{"compound": "Ni1 Rh3 Zn4", "space_group": "P4/mmm, tetragonal", "system": "rhodium-site iridium (8-fold site), 1 in every 12 substituted", "method": "BLYP", "remark": "doubtful", "density of states within about 0.4 eV of the Fermi level [states/eV per atom]": 0.596}
{"compound": "Ga1 Mg1 Pd2", "space_group": "P63/mmc, hexagonal", "system": "neutral palladium antisite on the gallium site, supercell size: 32 atoms", "method": "GGA-PBEsol", "density of states within about 0.4 eV of the Fermi level [states/eV per atom]": 0.397}
{"compound": "Y8SiSe3S4", "space_group": "R-3m", "system": "Cl substituting for Se, 1 in 6", "method": "DFT-LDA", "density of states within about 0.4 eV of the Fermi level [states/eV per atom]": 0.386}
{"compound": "HfZr3TiN5", "space_group": "I4mm", "method": "HSE", "density of states within about 0.4 eV of the Fermi level [states/eV per atom]": 0.302}
{"compound": "Pt7 Rh5", "space_group": "C2/m, monoclinic", "system": "platinum-site aluminum (next to 6 Pt and 6 Rh), 1 in every 21 substituted", "method": "HSEsol", "density of states within about 0.4 eV of the Fermi level [states/eV per atom]": 0.961}
{"compound": "Am4 As1 P3", "space_group": "Pm-3m, cubic", "method": "GGA-PBEsol", "density of states within about 0.4 eV of the Fermi level [states/eV per atom]": 2.114, "spin polarisation near the Fermi level [%]": 95.79, "shear modulus (Hill average) [GPa]": 50.19, "Young's modulus (Hill average) [GPa]": 124.9, "largest spin moment on one atom [μB]": 5.773, "energy of mixing from AmP and AmAs in the Fm-3m structure [meV/atom]": 10.11}
{"compound": "Ti1 W3", "space_group": "Fm-3m, cubic", "method": "rev-vdW-DF2", "density of states within about 0.4 eV of the Fermi level [states/eV per atom]": 0.821}
{"compound": "Hf1 N5 Nb1 Zr3", "space_group": "I4mm, tetragonal", "system": "neutral vacancy on the hafnium sublattice, supercell size: 50 atoms", "method": "HSE", "remark": "doubtful: the cells may differ in a second way, such as a distortion that only some of them made, so their differences needn't come from the stated change", "density of states within about 0.4 eV of the Fermi level [states/eV per atom]": 0.268}
{"compound": "Co4 Fe3 Ni5", "space_group": "P2/m, monoclinic", "system": "neutral vacancy on the nickel sublattice (site 1 of 3), supercell size: 24 atoms", "method": "DFT-LDA", "density of states within about 0.4 eV of the Fermi level [states/eV per atom]": 1.038, "spin polarisation near the Fermi level [%]": -36.04, "net spin moment of the cell [μB]": 33.67, "largest spin moment on one atom [μB]": 2.661}
{"compound": "NbCu2Zn3", "space_group": "P4/mmm", "system": "Sn substituting for Zn (14-fold site), 1 in 12", "method": "GGA-PBEsol", "density of states within about 0.4 eV of the Fermi level [states/eV per atom]": 0.344}
{"compound": "Mg4 Zn3", "space_group": "R-3, rhombohedral", "system": "neutral boron interstitial, supercell size: 28 atoms", "method": "HISS", "density of states within about 0.4 eV of the Fermi level [states/eV per atom]": 0.261}
{"compound": "tungsten", "method": "AM05", "density of states within about 0.4 eV of the Fermi level [states/eV per atom]": 0.531}